DFT results

C15 LaNi2 (Fd-3m) by rVV10 -> density of states within about 0.2 eV of the Fermi level 0.588 states/eV per atom
Cu$_{3}$Si$_{2}$ (R$\bar{3}$m), strained +1.12% in shear between [0001] and [1$\bar{1}$00] by vdW-DF2 -> density of states within about 0.2 eV of the Fermi level 0.313 states/eV per atom, energy relative to the unstrained cell 0.213 meV/atom, shear stress 0.430 GPa
Co2Si (Fm-3m) by OFR2 -> density of states within about 0.2 eV of the Fermi level 1.390 states/eV per atom, mean Fermi velocity 3.066 10⁵ m/s, spin polarisation near the Fermi level -29.85 %, largest spin moment on one atom 0.191 μB
Ru$_{3}$Pd$_{3}$Ge$_{2}$Si (P$\bar{6}$) by MS-PBEl -> density of states within about 0.2 eV of the Fermi level 0.975 states/eV per atom
Ca2Rh3As (R-3m), +1% biaxial strain in the (0001) plane, other dimensions held by HSE12s -> density of states within about 0.2 eV of the Fermi level 0.396 states/eV per atom, energy relative to the unstrained cell 2.985 meV/atom, mean in-plane stress, positive in tension 2.622 GPa
Nb6VAl (Cmmm) by DFT-HSE06 -> density of states within about 0.2 eV of the Fermi level 0.788 states/eV per atom
CdPbAs$_{2}$ (P$\bar{4}$m2), lattice parameters set to CdSnAs$_{2}$ values by DFT-PBEsol -> density of states within about 0.2 eV of the Fermi level 0.132 states/eV per atom
Nb2CdCl6 (C2/m) by SOGGA -> density of states within about 0.2 eV of the Fermi level 0.334 states/eV per atom
ZnSi$_{3}$ (P$\bar{6}$m2) by DFT-r2SCAN -> density of states within about 0.2 eV of the Fermi level 0.353 states/eV per atom, mean Fermi velocity 12.00 10⁵ m/s, Drude plasma energy (mean over directions) 12.31 eV, Drude plasma energy (in the basal plane) 12.90 eV, Drude plasma energy (along c) 11.04 eV, resistivity times mean free path, ρλ (mean over directions) 5.100 10⁻¹⁶ Ω m²
TiNbAl (P63/mmc) by DFT-HSE06 -> density of states within about 0.2 eV of the Fermi level 0.287 states/eV per atom
PtZn2 (P-3m1) by AM05 -> density of states within about 0.2 eV of the Fermi level 0.411 states/eV per atom, mean Fermi velocity 7.994 10⁵ m/s
Ta2V3W (R-3m) by DFT (LDA) -> density of states within about 0.2 eV of the Fermi level 0.557 states/eV per atom
SrAu2Al (R-3m), on the lattice of SrPt2Al by HSE12s -> density of states within about 0.2 eV of the Fermi level 0.421 states/eV per atom, mean Fermi velocity 8.259 10⁵ m/s
1T-NbTe2 (P-3m1) by DFT (LDA) -> density of states within about 0.2 eV of the Fermi level 0.655 states/eV per atom, mean Fermi velocity 4.525 10⁵ m/s
TaVTi$_{4}$Ga$_{2}$ (I4/mmm), (001) in-plane biaxial strain of +1% by DFT-r2SCAN -> density of states within about 0.2 eV of the Fermi level 0.943 states/eV per atom, spin polarisation near the Fermi level -21.31 %, largest spin moment on one atom 2.079 μB, energy relative to the unstrained cell 0.777 meV/atom, mean in-plane stress, positive in tension 0.930 GPa
ε-Ag$_{3}$Sn, +1.5% strain applied along the [010] axis by r²SCAN+SOC -> density of states within about 0.2 eV of the Fermi level 0.249 states/eV per atom, energy relative to the unstrained cell 1.004 meV/atom, uniaxial stress, positive in tension 0.927 GPa
2H-NbSe$_{2}$, (0001) in-plane biaxial strain of +1.5% by r²SCAN+D3(BJ) -> density of states within about 0.2 eV of the Fermi level 0.973 states/eV per atom, energy relative to the unstrained cell 6.283 meV/atom, mean in-plane stress, positive in tension 2.792 GPa
AlW$_{3}$ (P4/mmm) by DFT-PBEsol -> density of states within about 0.2 eV of the Fermi level 0.812 states/eV per atom, mean Fermi velocity 4.704 10⁵ m/s
NiIn (P6/mmm), lattice parameters set to CuIn values by DFT (LDA) -> density of states within about 0.2 eV of the Fermi level 0.566 states/eV per atom, largest spin moment on one atom 0.000 μB
HfIn$_{3}$N$_{4}$ (Pm$\bar{3}$m) by DFT (LDA) -> density of states within about 0.2 eV of the Fermi level 0.262 states/eV per atom
ZnSbAs (P3m1) by DFT-PBEsol -> density of states within about 0.2 eV of the Fermi level 0.378 states/eV per atom, mean Fermi velocity 9.335 10⁵ m/s, shear modulus (Hill average) 32.93 GPa, Young's modulus (Hill average) 85.17 GPa, elastic constant C11 114.0 GPa, elastic constant C12 40.15 GPa
ScHfZr3 (Cm), +2.4% biaxial strain in the (001) plane by DFT-PBEsol -> density of states within about 0.2 eV of the Fermi level 1.498 states/eV per atom, energy relative to the unstrained cell 10.57 meV/atom, mean in-plane stress, positive in tension 2.957 GPa
RuPdZn$_{2}$ (Fm$\bar{3}$m) by DFT-PBEsol -> density of states within about 0.2 eV of the Fermi level 0.736 states/eV per atom, mean Fermi velocity 4.436 10⁵ m/s, shear modulus (Hill average) 77.24 GPa, Young's modulus (Hill average) 204.1 GPa, elastic constant C11 250.0 GPa, elastic constant C12 159.9 GPa
MgPd$_{2}$ (Fd$\bar{3}$m) by DFT-HSE06 (remark: doubtful) -> density of states within about 0.2 eV of the Fermi level 0.500 states/eV per atom
V4C2AsSe (P-6m2), on the lattice of Ti4C2AsSe by AM05 -> density of states within about 0.2 eV of the Fermi level 0.838 states/eV per atom
CrRh$_{4}$ (I4/m), -0.5% strain applied along the [100] axis by r²SCAN+rVV10 -> density of states within about 0.2 eV of the Fermi level 0.944 states/eV per atom, spin polarisation near the Fermi level 24.80 %, largest spin moment on one atom 2.825 μB
BaPdSiGe2 (I4mm, #107), +2% (100) biaxial strain by r²SCAN+SOC -> density of states within about 0.2 eV of the Fermi level 0.375 states/eV per atom, energy relative to the unstrained cell 6.052 meV/atom, mean in-plane stress, positive in tension 2.202 GPa
HfWCu (P4/nmm) by DFT-PBEsol -> density of states within about 0.2 eV of the Fermi level 0.458 states/eV per atom, shear modulus (Hill average) 84.39 GPa, Young's modulus (Hill average) 220.4 GPa, elastic constant C11 302.6 GPa, elastic constant C12 142.7 GPa, elastic constant C13 132.1 GPa
Pt$_{2}$CuAl$_{5}$ (Pm) by BEEF-vdW -> density of states within about 0.2 eV of the Fermi level 0.281 states/eV per atom
Sc3InO (Pmmm) by HISS -> density of states within about 0.2 eV of the Fermi level 0.399 states/eV per atom
YScSi$_{2}$ (Amm2), lattice parameters set to YScGe$_{2}$ values by r²SCAN+SOC -> density of states within about 0.2 eV of the Fermi level 0.536 states/eV per atom, mean Fermi velocity 4.259 10⁵ m/s
3R-TaSe2 (R3m), +4.5% shear strain between [1-100] and [11-20] by TM -> density of states within about 0.2 eV of the Fermi level 0.772 states/eV per atom, mean Fermi velocity 2.705 10⁵ m/s